DFT results

PBEsol predicts that Ga₄TiO₈ in C2/m has an atomic volume of 11 Å³/atom.